Computed values

[r²SCAN+rVV10] bare ZnS(110) (zinc-blende phase), etch step *Zn + *SH + HBr(g) → *Zn-Br + H2S(g) (HBr turning SH into H2S; once the site has reacted with 1 HBr), cell area 1.22 nm²: d(Zn–Br) of the new bond in the product = 2.51 Å